Computed values

Calculations on tantalum oxide nitride (TaON) (P213, no. 198) with r2SCAN meta-GGA yield a total magnetic moment per atom of 0.00 Bohr magnetons per atom.